1. a-HfO2 with a surface OH coverage of 6.7 per nm², reaction O-H* + ZrCl4 → O-ZrCl3* + HCl at a full inhibitor layer of butanethiol (bound by BuSH + OH* → C4H9S* + H2O; 3.3 per nm²), less one molecule per cell,, surface cell area 1.19 nm², p = 10 Pa: transition-state theory on HSE06-D3(BJ)//r²SCAN+rVV10 (remark: not checked against measurements; an unconfirmed saddle; one patch of a glass that a learned potential made; the separated products may be too high; with estimated vibrations) log10(r_net / s⁻¹) per site at 150 °C, competing reactions neglected 0.3, log10(r_net / s⁻¹) per site at 250 °C, competing reactions neglected 2.9, log10(r_net / s⁻¹) per site at 350 °C, competing reactions neglected 4.0